First-principles data

Formula & Space group & System & Functional & Remark & Result \\
\hline
AlN(0001) with 0.75 F per top-layer Al atom & - & C atom (bonded to 3 H and N; C-N 1.45 Å; one of 6 alike) of intact adsorbed Hf(NMe2)4, surface coverage 1.00 nm⁻² & HSE06 ΔSCF on r2SCAN+rVV10 geometries & its lab check passed, but had no case like this; the slab has an unscreened polarization field; partly dissociated, with a bond stretched by over 18%; the slab's own field lowers the top's lines by roughly 0.55 eV against the substrate's; a bond of the surface opens & core-level C 1s binding energy (from the vacuum level of the adsorbate-free surface, calibrated to one measured line) 291.30 eV \\
VN & P-6m2, #187 & Nb dopant on a vanadium site, element-rich limits at μi = μi(pure element) or where a vacancy formation energy reaches zero, other compounds neglected & optB86b-vdW on r2SCAN geometries & not checked against measurements & solution energy (V-rich, Nb from bulk Nb) 0.65 eV; solution energy (N-rich, Nb from bulk Nb) -2.08 eV \\
α-Al2O3 & R-3c, #167 & Si dopant on an Al site paired with a Cl dopant on an O site, charge -1, spin 1/2, about C1 symmetry, nucleus: Cl with 3 Al at 2.13 to 2.22 Å, part of the defect, 2.71 Å from the atom with the most spin & HSE06 hybrid DFT & the isotropic part lacks core polarization; in a test radical the isotropic part was over 25% off the all-electron value & principal ³⁵Cl hyperfine value (smallest in size) 39.3 MHz; principal ³⁵Cl hyperfine value (middle in size) 39.9 MHz; principal ³⁵Cl hyperfine value (largest in size) 53.1 MHz \\
4H-SiC & - & Mg dopant on a Si site paired with a C-on-Si antisite defect, kk configuration on Si sites, total magnetic moment 1 μ_B for q = -1 and 0 μ_B for q = -2 & HISS + one-dimensional multiphonon theory with HSE06 coupling & from an extrapolated curve; other routes probably dominate; such values missed their lab check badly, and real capture can be far faster & direct multiphonon capture cross-section at 300 K (hole capture at charge -2) 6e-19 cm² \\
monoclinic HfO2, space group P21/c, with Ca on 3.12% and Ta on 6.25% of cation sites & - & fully relaxed, single Hf29Ta2CaO64 SQS & DFT (PBEsol) & not checked against measurements & calculated band gap (counting any defect levels) 3.60 eV \\
HfO2 & Pca21, #29 & W dopant on a Hf site, charge 0, spin 1, about C1 symmetry, nucleus: Hf with 7 O at 2.03 to 2.27 Å, 3.39 Å from the atom with the most spin & DD-PBE0 on HSE06 geometries & hardly checked against measurements for such a metal; the electron may be partly the host's own; the isotropic part lacks core polarization & isotropic ¹⁷⁷Hf hyperfine coupling a 6.56 MHz; axial ¹⁷⁷Hf hyperfine coupling b (A∥ = a + 2b) 0.27 MHz \\
distorted cubic TaN(100) without adsorbates & - & surface Ta atom (bonded to 5 N, and to C of the adsorbate; 0.5 Å below the adsorbate-free surface's top heavy atom) beside reacted CH3F (split into CH3 (on Ta) and F (on Ta)), surface coverage 0.65 nm⁻² & PBEsol ΔSCF on r2SCAN+rVV10 geometries & its lab check passed, but had no case like this; the thin slab distorts; the surface is metastable, as it has a lower form; the slab is probably too thin, so it may be 0.4 eV off; other products may be lower & core-level Ta 4f7/2 binding-energy shift (relative to the substrate's own line) -0.33 eV \\
dissociation of cyclo[CH2CH2CH2CHCH2CH2CHCH]* into COD* and H* on the Rh(100) surface & - & cod: 1,5-cyclooctadiene & harmonic transition-state theory on rev-vdW-DF2 & this method missed its lab check on barriers & log10 of the forward rate constant in s⁻¹ (200 °C) 9.4; log10 of the forward rate constant in s⁻¹ (300 °C) 10.1; log10 of the forward rate constant in s⁻¹ (400 °C) 10.6; log10 of the backward rate constant in s⁻¹ (300 °C, per site at unit coverages) 6.0 \\